DFT results

Fe5CoNi4 (space group P4/mmm) was studied in r2SCAN meta-GGA, where its density of states within about 0.4 eV of the Fermi level equals 0.641 states/eV per atom, its spin polarisation near the Fermi level equals -60.72 % and its largest spin moment on one atom equals 2.864 μB.